Computed values

## CdGa4In5 [P4/mmm]
r2SCAN results
permittivity at 633 nm (ε1): -47
permittivity at 633 nm (ε2): 18

## Y2Bi2O7 [Fd-3m]
r2SCAN results
volume: 14 Å³ per atom

## BCrNa3O7P [P21/m]
r²SCAN+U results
distance to the next valence band of its spin: 0.01 eV

## Ca2Fe2NP2 [C2/m]
r2SCAN results
field gradient Vzz (P): 0.86 ×10²¹ V/m²
field gradient's asymmetry (P): 0.26
field gradient Vzz (N): -1.17 ×10²¹ V/m²
field gradient's asymmetry (N): 0.18
quadrupole coupling size (N): 0.579 MHz
highest NQR line (N): 0.461 MHz

## Au2Mn [Cmcm]
r2SCAN results
states at Fermi level with spin-orbit coupling: 0.31 per eV per atom

## Ca2O6PbPt [P21/c]
r2SCAN results
mean Bader basin volume (Ca): 11.5 Å³
mean Bader basin volume (Pb): 13.9 Å³
mean Bader basin volume (Pt): 12.5 Å³
mean Bader basin volume (O): 12.8 Å³

## InRu5Si2Y2 [P4/mbm]
r2SCAN results
mean interband ε2 from 800 to 2500 nm: 22

## AuAsSe [Pca21]
r²SCAN+rVV10 results
gap slope with pressure: -157 meV/GPa
computed gap slope with log volume: 5.30 eV
computed least direct gap slope with log volume: 3.57 eV
hydrostatic bulk modulus: 33.8 GPa